DFT results

Within r²SCAN+rVV10, hexagonal BaLaS2 (P6_3/mmc) is found to have an elastic shear modulus of 34.9 GPa, a Young's modulus E of 88.3 GPa, a Poisson's ratio (μ) of 0.27, a crystal density of 4.99 g/cm3, a bulk modulus −V(∂P/∂V) of 62.9 GPa and an elastic anisotropy (universal index) of 0.32.